Computed values

formula & case & method & remark & result \\
\hline
a-InGaO (In:Ga = 1:5) & Ga atom (bonded to 5 O at 1.88 to 2.02 Å) (the lower in coupling of 2 such), non-defective cell, melt-quench realization 8 & HSE06 on r²SCAN geometries & such values missed their lab check; a learned potential made the glass; the sign means little, as η is near 1 & quadrupole coupling C_Q of ⁷¹Ga -7.2 MHz \\
non-crystalline Ga$_2$O$_3$ & Ga atom (bonded to 4 O; 3.84 Å from the defect) at an O vacancy holding one H (charge -1; as H on metal; the missing O was bonded to 3 Ga; nearest metals Ga at 1.7 Å, Ga at 1.9 Å, Ga at 2.1 Å, Ga at 3.1 Å and Ga at 3.3 Å) & r²SCAN & such values missed their lab check; a learned potential made the glass; metals trap two of the electrons; includes a lasting rearrangement of the glass & quadrupole coupling C_Q of ⁷¹Ga 22.8 MHz; field-gradient asymmetry η 0.18 \\